DFT results

bare Al(111), ordered monolayer of the phosphonic acid C11H25O4P (R-PO(OH)2 → RPO3H* + ½ H2, R = 11-hydroxyundecyl), 4.84 molecules per nm², 1 per cell
functional: optB88-vdW on rev-vdW-DF2 geometries
remark: not checked against measurements; noisy by about 0.05 eV
surface work function prior to functionalisation: 4.26 eV

Cl loss from SiClN(C(CH3)(NCH3))(CH3)* to give SiN(C(CH3)(NCH3))(CH3)* + Cl* on the Co/Si-terminated (110) facet of CoSi2
functional: RPBE//rev-vdW-DF2
remark: the saddle is mainly another motion than the bond's breaking
intrinsic activation energy of the surface step, from the adsorbed reactant: 1.11 eV

near-interface Ge_Si in the SiO2/Si3N4 system, 0.9 Å from interface 2 in a-SiO2, coordinated by 1 N and 3 O
functional: r2SCAN
remark: one site in one model; the same calculation in HSE06 missed its lab check
effective correlation energy U_eff at charge state -1: -0.05 eV

sublimation Ga2(C7H17N2O)2(Me)4(s) → Ga2(C7H17N2O)2(Me)4(g) (C7H17N2O has SMILES CN(C)CC([O-])CN(C)C), molecular crystal, space group P-1, Z = 1 per primitive cell, hypothetical packing taken from the In analogue, ordered model of a disordered crystal
functional: PBE0-D4//rev-vdW-DF2
remark: the same calculation in rev-vdW-DF2 missed its lab check on differences between like compounds
ΔH_sub(298 K): 114.4 kJ mol⁻¹

the gas-phase abstraction Rh(C2H4)2(acac) + Cl → Rh(CH3C(O)CHC(CH2)O)(C2H4)2 + HCl, acac: acetylacetonate
functional: transition-state theory with Eckart tunneling on ωB97M-V//ωB97X-D3(BJ)
remark: not checked against measurements; a lower saddle may exist; the pair may be trapped as a complex
log10 of the ratio of reaction rate to collision rate at 100 °C in the high-pressure limit: -1.2
log10 of the ratio of reaction rate to collision rate at 200 °C in the high-pressure limit: -1.4
log10 of the ratio of reaction rate to collision rate at 300 °C in the high-pressure limit: -1.6
log10 of the ratio of reaction rate to collision rate at 400 °C in the high-pressure limit: -1.7

surface reaction SiH3OCH3* → CH3O* + SiH3* on the Si termination of HfSi(210) indexed with b < c < a
functional: harmonic transition-state theory on optB88-vdW//rev-vdW-DF2
remark: the same calculation in rev-vdW-DF2 missed its lab check on barriers
log₁₀ of the forward rate constant kf (s⁻¹) at 200 °C: 10.3
log₁₀ of the forward rate constant kf (s⁻¹) at 300 °C: 10.7
log₁₀ of the forward rate constant kf (s⁻¹) at 400 °C: 11.0
log10 of the reverse reaction rate per site in s⁻¹ at unit coverages and 300 °C: 8.2
log10 of the reaction probability per gas-surface collision at 300 °C: 0.0

the reaction SiH2I2* → SiHI2* + H* on Ru/Si-terminated CsCl-type RuSi(110) precovered with 14.4 Si per nm², 0.97 nm² cell
functional: RPBE//rev-vdW-DF2
remark: the surface itself rearranges
reverse activation barrier from the separately adsorbed products: 1.21 eV
ETS − E(gas-phase reactant): 0.90 eV

hafnon (hafnium silicate), cobalt-on-hafnium substitution (Co_{Hf}), charge +1, spin 3, about C1 symmetry, nucleus: Hf with 8 O at 2.07 to 2.28 Å, 3.87 Å from the atom with the most spin
functional: HSE06
remark: hardly checked against measurements for such a metal; a lower, rearranged state exists; the ground state is unsure; the isotropic part lacks core polarization
isotropic hyperfine coupling constant of ¹⁷⁷Hf: -3.09 MHz
axial part (A∥ − A_iso)/2 of the ¹⁷⁷Hf hyperfine tensor: -0.11 MHz